Computed values

compound	system	functional	remark	result
clean (111) surface of rhodium	band of the C-C stretch of CH bonded to two C and Ru (the higher in wavenumber of 2 such; 2 modes per cell) at the reacting site after the step RuCp2 → Ru(C5H5)* + C5H5*, lateral cell size 1.0 nm²	r2SCAN+rVV10	such values missed their lab check in r2SCAN+rVV10; the product may have lower forms	harmonic wavenumber (intensity-weighted mean) 1371 cm-1; harmonic wavenumber with D in place of H 1338 cm-1
β-Si3N4(0001) with 6.0 NH2 and 6.0 NH per nm²	band of the Si-N stretch of NH2 bonded to Ru and Si (mixed with the motion of the slab's own bonds; one mode per cell) at the reacting site after the step Ru(dmbd)(CO)3 → Ru(dmbd)(CO)2* + CO (dmbd = 2,3-dimethylbutadiene), 1.5 nm² cell	r2SCAN+rVV10	such values missed their lab check in r2SCAN+rVV10; the product may have lower forms	harmonic wavenumber 761 cm-1
amorphous InGaZnO4 with 6.9 OH per nm²	band of the bend of OH bonded to Ga (the lower in wavenumber of 2 such; one mode per cell) at the reacting site before the step O-H* + TiCl4 → O-TiCl3* + HCl, 1.2 nm² cell	rev-vdW-DF2	such values missed their lab check in r2SCAN+rVV10; one small patch, and a learned potential made the glass	harmonic wavenumber 825 cm-1
hydroxylated α-Al2O3(0001), with 15.3 bridging OH per nm²	band of the O-H stretch of OH bonded to Mo (one mode per cell) at the reacting site after the step O-MoCl4* + H2O → O-MoCl3(OH)* + HCl (earlier: MoCl5 binds at O-H and loses Cl as HCl), 1.4 nm² cell	DFT (PBEsol)	such values missed their lab check in r2SCAN+rVV10; the product may have lower forms	harmonic wavenumber 3562 cm-1
hydroxyl-terminated hexagonal La2O3(0001) with a surface OH density of 10.0 nm⁻²	band of the bend of OH bonded to two La (mixed with the bend of OH bonded to three La; the 3rd highest in wavenumber of 3 such; one mode per cell) at the reacting site before the step O-H* + HfCl4 → O-HfCl3* + HCl, lateral cell size 1.2 nm²	DFT (PBEsol)	such values missed their lab check in r2SCAN+rVV10; one of several forms of this termination	harmonic wavenumber 482 cm-1
clean Si(001)-(2×1) surface	band of the wag of AsH2 bonded to Si (mixed with the antisymmetric Si-C stretch of CH bonded to three Si; skeletal bend at CH bonded to three Si; one mode per cell) at the reacting site after the step AsH3(g) → AsH2* + H* (at the two atoms of one dimer (bare Si and bare C)), lateral cell size 2.4 nm²	r2SCAN+rVV10	the product may have lower forms; less sure, as it couples to atoms that were held	harmonic wavenumber 580 cm-1
cubic GaAs	pair made of a gallium-on-arsenic antisite and the lithium interstitial (Ga_As–Li_i), charge 0, Cs but nearly C3v symmetry, local vibrational mode: the highest of 4, mainly a stretch of Ga-Li	PBEsol at r2SCAN's lattice	-	harmonic wavenumber (64-site cell, one k-point) 396 cm-1
diamond-cubic Ge	pair made of a substitutional phosphorus impurity and a substitutional tin impurity (P_Ge–Sn_Ge), at the measured lattice, charge +1, C3v symmetry, local vibrational mode: the 2nd highest of 2	RPBE	-	harmonic wavenumber (64-site cell, one k-point) 341 cm-1
wurtzite GaN	pair made of manganese replacing gallium and phosphorus replacing nitrogen (Mn_Ga–P_N), charge 0, C3v symmetry, local vibrational mode: the 2nd highest of 2, 2-fold degenerate, in a phonon gap	HSE06 at r2SCAN's lattice	its lab check passed, but had no case like this	harmonic wavenumber 442 cm-1
alpha-quartz SiO2(0001) carrying 9.7 geminal silanols per square nanometre	band of the O-H stretch of hydrogen-bonded OH bonded to Si (the lower in wavenumber of 2 such; 2 modes per cell) at the reacting site before the step O-H* + SiMe3(NMe2) → O-SiMe3* + HNMe2, lateral cell size 1.4 nm²	rev-vdW-DF2	such values missed their lab check in r2SCAN+rVV10	harmonic wavenumber (intensity-weighted mean) 3261 cm-1
clean (111) surface of iridium	band of the rock of CH3 bonded to N (mixed with the antisymmetric N-C stretch of CH3 bonded to N; the 2nd highest in wavenumber of 3 such; 6 modes per cell) at the reacting site after the step Ti(NMe2)4 → Ti(NMe2)3* + NMe2*, lateral cell size 1.0 nm²	DFT (PBEsol)	such values missed their lab check in r2SCAN+rVV10; the product may have lower forms	harmonic wavenumber (intensity-weighted mean) 1093 cm-1
bare Ru(0001)	band of the Ru-C stretch of C bonded to O and Ru (one mode per cell) at the reacting site after the step W(CO)6 → W(CO)5* + CO*, 1.0 nm² cell	r2SCAN+rVV10	such values missed their lab check in r2SCAN+rVV10; the product may have lower forms	harmonic wavenumber 489 cm-1